Calculated properties

Calculations on a (10-10)-oriented Co1 Ga1 Th1 surface (P-62m) (spin polarization neglected) with DFT-r2SCAN yield a surface energy of 1.47 J/m². Calculations on a (111)-oriented ordered TiGa$_{0.5}$Al$_{0.5}$ surface (P4/mmm) with DFT-r2SCAN yield a surface energy of 1.80 J/m². Calculations on Rb2VO3 (Cmcm) with r2SCAN+U yield a calculated band gap of 1.94 eV. With r2SCAN, with faces that a learned potential relaxed and DFT didn't, we obtain for Ho3 O6 Sc1 (R-3) a formation energy of a 5 nm particle, from slabs that a learned potential relaxed and DFT didn't of -3.765 eV per atom. With DFT-r2SCAN, we obtain for CrRhAs (P-62m) a shear modulus of 67 GPa and a Young's modulus of 177 GPa. With DFT-HSE06, we obtain for Li2FeBO4 (C2221) a calculated least direct gap of 4.32 eV, a density of 3.20 g/cm³ and an energy above competing phases of 37 meV/atom. With DFT-r2SCAN, we obtain for ordered MgTe$_{0.2}$Se$_{0.8}$ (I-4) a magnetic moment of 0.00 μB per atom. With DFT-HSE06, we obtain for CuZn3InS5 (P1) a calculated least direct gap of 2.22 eV. With DFT-HSE06, we obtain for Cd2 Cu1 In1 S4 (I-42m) a calculated least direct gap of 1.50 eV and a calculated band gap with spin-orbit coupling of 1.49 eV. Calculations on ordered Mg$_{0.75}$Cd$_{0.25}$Se (P-43m) with G0W0 from r2SCAN (with r2SCAN's spin-orbit coupling added) yield a calculated least direct gap by G0W0 with spin-orbit coupling of 3.67 eV and a calculated excess of the least direct gap over the band gap by G0W0 with spin-orbit coupling of 0.00 eV. Calculations on interstitial S in Ti4TaN4 (I4/m) with DFT-r2SCAN (remark: with one N atom pushed out of its site) yield a volume that one added S atom takes up of 13.2 Å³. Calculations on the $\mathrm{V_{N}}^{0}$ defect in Ca1 Hf1 N2 (R-3m) with r2SCAN with the RPA's correction yield an energy of a vacancy of N with the RPA's correction of 3.69 eV. Calculations on a (10-10)-oriented O3 Ra1 Ti1 surface (R3m) with r2SCAN+rVV10 (remark: from the mean of two faces 0.5 eV apart) yield a semilocal electron affinity of 2.85 eV and a semilocal ionisation energy of 5.99 eV. Calculations on Hf3CuSi3 (C2/m) with RPBE (remark: −0.65 eV on another face) yield an adsorption energy of H by RPBE of -0.352 eV. Calculations on LiLaSb (P4/nmm) with r2SCAN+rVV10 yield a largest atomic moment of 0.10 μB, a magnetisation of 0.00 T, a size of the spin polarisation at Fermi level of 0.00 % and a lead of parallel spins over the best other order of -10 meV per magnetic atom. With r2SCAN+rVV10, we obtain for As1 Te3 Zr3 (Cm) a mean surface energy of the equilibrium shape of 0.72 J/m², a share of the equilibrium shape on its main form of face of 45 %, a flatness of the equilibrium shape of 1.67, an elongation of the equilibrium shape of 1.04, a sphericity of the equilibrium shape of 0.84 and a formation energy of a 5 nm particle of -0.911 eV per atom. Calculations on Li1 Na2 Ni3 O6 (P-1) with r2SCAN+U+rVV10 yield a density of 4.83 g/cm³ and an energy above competing phases of 22 meV/atom. With DFT-r2SCAN, we obtain for a (101)-oriented Mo1 V1 surface (Cmmm) a surface energy of 3.07 J/m². Calculations on a (114)-oriented B4 Mn2 W1 surface (Immm) with DFT-r2SCAN yield a surface energy of 2.16 J/m². Calculations on the (1-20) surface of Zn8Ge4Si4BiP15 (P1) with DFT-r2SCAN (remark: may be polar) yield a surface energy of 0.95 J/m². Calculations on Ge1 Mo8 O32 Zr3 (C2) (spin polarization neglected) with r2SCANh yield a volume of 12.7 Å³ per atom. Calculations on Ba1 Sb1 Te3 (P2$_{1}$2$_{1}$2$_{1}$) with DFT-HSE06 yield a calculated least direct gap of 0.84 eV and a calculated band gap with spin-orbit coupling of 0.55 eV. Calculations on Ca16Ge15SiN32 (I-4) with r2SCANh yield a calculated band gap of 4.19 eV. Calculations on C20 F28 Mg1 N2 (P-1) with DFT-HSE06 yield a calculated least direct gap of 5.09 eV. Calculations on a (011)-oriented Ni2 Y3 Zn9 surface (Immm) (spin polarization neglected) with DFT-r2SCAN yield a surface energy of 1.29 J/m². With Boltzmann equation in r2SCAN+U, we obtain for Ca1 Ni8 O16 Zn7 (R-3m) (temperature: 300) a mean width of the phonons, as a share of their frequency, at 300 K by the Boltzmann equation in r2SCAN+U of 3.81 %. With DFT-r2SCAN, we obtain for B6 Fe2 Sm1 (Immm) (remark: 4f levels left out) a calculated band gap of 0.00 eV. Calculations on Cu1 Pt1 Si2 Tm1 (I-4m2) with DFT-r2SCAN yield a formation energy of -0.89 eV per atom. With DFT-r2SCAN, we obtain for Al2 Cd2 O5 (R3m) a magnetic moment of 0.00 μB per atom. With RPBE, we obtain for a (11-20)-oriented Mn3 Pd5 Sn2 surface (R-3m) (slab: large) an adsorption energy of O by RPBE of -0.20 eV, an adsorption energy of CO by RPBE of -0.72 eV and an adsorption energy of O less that of CO by RPBE of 0.52 eV. Calculations on Cd1 Cu2 Ge1 Se3 Te1 (Cm) with r2SCAN+rVV10 yield a density of 5.84 g/cm³, an energy above competing phases of 18 meV/atom and a cohesive energy of 3.36 eV/atom. With DFT-r2SCAN, we obtain for C2 Gd1 (I4/mmm) a magnetic moment of 0.00 μB per atom.